formula; space group; system; method; remark; highest zone-center phonon frequency [cm⁻¹]
LiSi₂P₃; Imm2; +0.75% shear strain between [001] and [100]; DFT-PBEsol; without LO-TO splitting; 519